Task: estimate the DFT-r2SCAN result for Zn_Ta substitutional defect in amorphous Ta75Si25 (mean of the per-site values) (remark: not checked against measurements; a learned potential made the glass; sites were chosen for an easy hop of the host's atom).
Answer: energy gained on bringing a Ta vacancy from far away to a neighbouring site 0.15 eV

Q: What does DFT-r2SCAN give for Cu_Ta substitutional defect in amorphous Ta50Si20N30 (mean of the per-site values) (remark: not checked against measurements; a learned potential made the glass; only 1 site gave a value; sites were chosen for an easy hop of the host's atom)?
A: The energy gained on bringing a Ta vacancy from far away to a neighbouring site is -0.44 eV.

Task: estimate the RPBE on r2SCAN geometries result for Li_Ta substitutional defect in amorphous Ru37Ta37N26 (mean of the per-site values) (remark: not checked against measurements; a learned potential made the glass; only 2 sites gave a value; sites were chosen for an easy hop of the host's atom).
Answer: energy gained on bringing a Ta vacancy from far away to a neighbouring site -0.18 eV

Q: What does RPBE on r2SCAN geometries give for P_Ta substitutional defect in amorphous TaB2 (mean of the per-site values) (remark: not checked against measurements; a learned potential made the glass; some hops differ from the host atom's; sites were chosen for an easy hop of the host's atom)?
A: The energy gained on bringing a Ta vacancy from far away to a neighbouring site is 0.31 eV.